- PtRhSr4 (C2/c): r2SCAN Fermi-level DOS projected onto Sr 4d orbitals (per eV per Sr atom) 0.40, Fermi-level DOS projected onto Rh 4d orbitals (per eV per Rh atom) 0.26, Fermi-level DOS projected onto Pt 5d orbitals (per eV per Pt atom) 0.069
- Sr2AmOsO6 (P21/c): r2SCAN Fermi-level DOS projected onto Sr 4d orbitals (per eV per Sr atom) 0.002, Fermi-level DOS projected onto Am 6d orbitals (per eV per Am atom) 0.004, Fermi-level DOS projected onto Am 5f orbitals (per eV per Am atom) 0.19, Fermi-level DOS projected onto Os 5d orbitals (per eV per Os atom) 0.045, Fermi-level DOS projected onto O 2p orbitals (per eV per O atom) 0.006
- Cr12BP3 (P1): r2SCAN Fermi-level DOS projected onto Cr 3d orbitals (per eV per Cr atom) 0.45, Fermi-level DOS projected onto B 2p orbitals (per eV per B atom) 0.078, Fermi-level DOS projected onto P 3p orbitals (per eV per P atom) 0.074
- Sm2Pd2Cd (P4/mbm): r2SCAN Fermi-level DOS projected onto Sm 5d orbitals (per eV per Sm atom) 1.05, Fermi-level DOS projected onto Pd 4d orbitals (per eV per Pd atom) 0.12, Fermi-level DOS projected onto Cd 4d orbitals (per eV per Cd atom) 0.008
- Ni2YP2 (P4/nmm): r2SCAN Fermi-level DOS projected onto Y 4d orbitals (per eV per Y atom) 0.26, Fermi-level DOS projected onto Ni 3d orbitals (per eV per Ni atom) 0.37, Fermi-level DOS projected onto P 3p orbitals (per eV per P atom) 0.19
- InAuSrBa (Amm2): r2SCAN Fermi-level DOS projected onto Ba 5d orbitals (per eV per Ba atom) 0.76, Fermi-level DOS projected onto Sr 4d orbitals (per eV per Sr atom) 0.62, Fermi-level DOS projected onto Au 5d orbitals (per eV per Au atom) 0.064, Fermi-level DOS projected onto In 5s orbitals (per eV per In atom) 0.022, Fermi-level DOS projected onto In 5p orbitals (per eV per In atom) 1.09
- Rh2CuSn4 (R-3m): r2SCAN Fermi-level DOS projected onto Rh 4d orbitals (per eV per Rh atom) 0.41, Fermi-level DOS projected onto Cu 3d orbitals (per eV per Cu atom) 0.11, Fermi-level DOS projected onto Sn 5s orbitals (per eV per Sn atom) 0.057, Fermi-level DOS projected onto Sn 5p orbitals (per eV per Sn atom) 0.33
- In3ZnSc4 (P4/mmm): r2SCAN Fermi-level DOS projected onto Sc 3d orbitals (per eV per Sc atom) 0.69, Fermi-level DOS projected onto Zn 3d orbitals (per eV per Zn atom) 0.008, Fermi-level DOS projected onto In 5s orbitals (per eV per In atom) 0.023, Fermi-level DOS projected onto In 5p orbitals (per eV per In atom) 0.15
- Pd4SrSi (Pmma): r2SCAN Fermi-level DOS projected onto Sr 4d orbitals (per eV per Sr atom) 0.35, Fermi-level DOS projected onto Pd 4d orbitals (per eV per Pd atom) 0.17, Fermi-level DOS projected onto Si 3p orbitals (per eV per Si atom) 0.25
- MgZrMn2Ge2 (P4mm): r2SCAN Fermi-level DOS projected onto Zr 4d orbitals (per eV per Zr atom) 0.48, Fermi-level DOS projected onto Mn 3d orbitals (per eV per Mn atom) 0.33, Fermi-level DOS projected onto Ge 4s orbitals (per eV per Ge atom) 0.006, Fermi-level DOS projected onto Ge 4p orbitals (per eV per Ge atom) 0.11
- CoMgSc3 (P2_1/m): r2SCAN Fermi-level DOS projected onto Sc 3d orbitals (per eV per Sc atom) 0.82, Fermi-level DOS projected onto Co 3d orbitals (per eV per Co atom) 0.34
- ZnRh6Sc5 (Immm): r2SCAN Fermi-level DOS projected onto Sc 3d orbitals (per eV per Sc atom) 0.30, Fermi-level DOS projected onto Rh 4d orbitals (per eV per Rh atom) 0.12, Fermi-level DOS projected onto Zn 3d orbitals (per eV per Zn atom) 0.009
- La2PtCuGe2 (P-6m2): r2SCAN Fermi-level DOS projected onto La 5d orbitals (per eV per La atom) 0.42, Fermi-level DOS projected onto La 4f orbitals (per eV per La atom) 0.064, Fermi-level DOS projected onto Pt 5d orbitals (per eV per Pt atom) 0.34, Fermi-level DOS projected onto Cu 3d orbitals (per eV per Cu atom) 0.13, Fermi-level DOS projected onto Ge 4s orbitals (per eV per Ge atom) 0.012, Fermi-level DOS projected onto Ge 4p orbitals (per eV per Ge atom) 0.59
- PtMnGe (Pnma): r2SCAN Fermi-level DOS projected onto Mn 3d orbitals (per eV per Mn atom) 0.20, Fermi-level DOS projected onto Pt 5d orbitals (per eV per Pt atom) 0.17, Fermi-level DOS projected onto Ge 4s orbitals (per eV per Ge atom) 0.040, Fermi-level DOS projected onto Ge 4p orbitals (per eV per Ge atom) 0.30
- Ir2Rh2Fe (Immm): r2SCAN Fermi-level DOS projected onto Fe 3d orbitals (per eV per Fe atom) 0.65, Fermi-level DOS projected onto Rh 4d orbitals (per eV per Rh atom) 1.04, Fermi-level DOS projected onto Ir 5d orbitals (per eV per Ir atom) 0.90
- Ca2Ag3Sn2 (C2/m): r2SCAN Fermi-level DOS projected onto Ca 3d orbitals (per eV per Ca atom) 0.25, Fermi-level DOS projected onto Ag 4d orbitals (per eV per Ag atom) 0.037, Fermi-level DOS projected onto Sn 5s orbitals (per eV per Sn atom) 0.028, Fermi-level DOS projected onto Sn 5p orbitals (per eV per Sn atom) 0.37
- Ga2Cu2PdIrTi2 (P-4m2): r2SCAN Fermi-level DOS projected onto Ti 3d orbitals (per eV per Ti atom) 1.17, Fermi-level DOS projected onto Ir 5d orbitals (per eV per Ir atom) 0.40, Fermi-level DOS projected onto Pd 4d orbitals (per eV per Pd atom) 0.10, Fermi-level DOS projected onto Cu 3d orbitals (per eV per Cu atom) 0.24, Fermi-level DOS projected onto Ga 4s orbitals (per eV per Ga atom) 0.022, Fermi-level DOS projected onto Ga 4p orbitals (per eV per Ga atom) 0.30
- SrNi2SnSb (P4/nmm): r2SCAN Fermi-level DOS projected onto Sr 4d orbitals (per eV per Sr atom) 0.40, Fermi-level DOS projected onto Ni 3d orbitals (per eV per Ni atom) 0.62, Fermi-level DOS projected onto Sn 5s orbitals (per eV per Sn atom) 0.033, Fermi-level DOS projected onto Sn 5p orbitals (per eV per Sn atom) 0.31, Fermi-level DOS projected onto Sb 5s orbitals (per eV per Sb atom) 0.024, Fermi-level DOS projected onto Sb 5p orbitals (per eV per Sb atom) 0.47
- AuIrMg2 (P4/mmm): r2SCAN Fermi-level DOS projected onto Ir 5d orbitals (per eV per Ir atom) 0.22, Fermi-level DOS projected onto Au 5d orbitals (per eV per Au atom) 0.034
- CuRh2Ni5 (I4/mmm): r2SCAN Fermi-level DOS projected onto Ni 3d orbitals (per eV per Ni atom) 0.85, Fermi-level DOS projected onto Rh 4d orbitals (per eV per Rh atom) 0.74, Fermi-level DOS projected onto Cu 3d orbitals (per eV per Cu atom) 0.24
- Ga5PtMg (P4/mmm): r2SCAN Fermi-level DOS projected onto Pt 5d orbitals (per eV per Pt atom) 0.22, Fermi-level DOS projected onto Ga 4s orbitals (per eV per Ga atom) 0.12, Fermi-level DOS projected onto Ga 4p orbitals (per eV per Ga atom) 0.23
- LaRuSi3 (I4mm): r2SCAN Fermi-level DOS projected onto La 5d orbitals (per eV per La atom) 0.27, Fermi-level DOS projected onto La 4f orbitals (per eV per La atom) 0.096, Fermi-level DOS projected onto Ru 4d orbitals (per eV per Ru atom) 0.54, Fermi-level DOS projected onto Si 3p orbitals (per eV per Si atom) 0.21
- Zn3Zr2 (P4/mbm): r2SCAN Fermi-level DOS projected onto Zr 4d orbitals (per eV per Zr atom) 0.52, Fermi-level DOS projected onto Zn 3d orbitals (per eV per Zn atom) 0.009
- Ce2RuZn4 (P4/nmm): r2SCAN Fermi-level DOS projected onto Ce 5d orbitals (per eV per Ce atom) 0.85, Fermi-level DOS projected onto Ce 4f orbitals (per eV per Ce atom) 0.94, Fermi-level DOS projected onto Ru 4d orbitals (per eV per Ru atom) 0.37, Fermi-level DOS projected onto Zn 3d orbitals (per eV per Zn atom) 0.015
- CuNi9Ti2 (P4/mmm): r2SCAN Fermi-level DOS projected onto Ti 3d orbitals (per eV per Ti atom) 0.34, Fermi-level DOS projected onto Ni 3d orbitals (per eV per Ni atom) 0.62, Fermi-level DOS projected onto Cu 3d orbitals (per eV per Cu atom) 0.35
- Ti2ZrC3 (P-3m1): r2SCAN Fermi-level DOS projected onto Zr 4d orbitals (per eV per Zr atom) 0.091, Fermi-level DOS projected onto Ti 3d orbitals (per eV per Ti atom) 0.12, Fermi-level DOS projected onto C 2p orbitals (per eV per C atom) 0.15
- In5Ag6Ca3 (Immm): r2SCAN Fermi-level DOS projected onto Ca 3d orbitals (per eV per Ca atom) 0.38, Fermi-level DOS projected onto Ag 4d orbitals (per eV per Ag atom) 0.058, Fermi-level DOS projected onto In 5s orbitals (per eV per In atom) 0.061, Fermi-level DOS projected onto In 5p orbitals (per eV per In atom) 0.62
- V2CSb (R-3m): r2SCAN Fermi-level DOS projected onto V 3d orbitals (per eV per V atom) 0.56, Fermi-level DOS projected onto C 2p orbitals (per eV per C atom) 0.055, Fermi-level DOS projected onto Sb 5s orbitals (per eV per Sb atom) 0.013, Fermi-level DOS projected onto Sb 5p orbitals (per eV per Sb atom) 0.22
- Ca2NiPd3Ga4 (P-4m2): r2SCAN Fermi-level DOS projected onto Ca 3d orbitals (per eV per Ca atom) 0.45, Fermi-level DOS projected onto Ni 3d orbitals (per eV per Ni atom) 0.75, Fermi-level DOS projected onto Pd 4d orbitals (per eV per Pd atom) 0.29, Fermi-level DOS projected onto Ga 4s orbitals (per eV per Ga atom) 0.069, Fermi-level DOS projected onto Ga 4p orbitals (per eV per Ga atom) 0.62
- La2ZnAs4 (I-4m2): r2SCAN Fermi-level DOS projected onto La 5d orbitals (per eV per La atom) 0.16, Fermi-level DOS projected onto La 4f orbitals (per eV per La atom) 0.066, Fermi-level DOS projected onto Zn 3d orbitals (per eV per Zn atom) 0.022, Fermi-level DOS projected onto As 4s orbitals (per eV per As atom) 0.016, Fermi-level DOS projected onto As 4p orbitals (per eV per As atom) 0.39
- Sn4IrMg (I4/mcm): r2SCAN Fermi-level DOS projected onto Ir 5d orbitals (per eV per Ir atom) 0.68, Fermi-level DOS projected onto Sn 5s orbitals (per eV per Sn atom) 0.16, Fermi-level DOS projected onto Sn 5p orbitals (per eV per Sn atom) 0.27
- Pt2IrMg3Y3 (P-62m): r2SCAN Fermi-level DOS projected onto Y 4d orbitals (per eV per Y atom) 0.94, Fermi-level DOS projected onto Ir 5d orbitals (per eV per Ir atom) 0.28, Fermi-level DOS projected onto Pt 5d orbitals (per eV per Pt atom) 0.14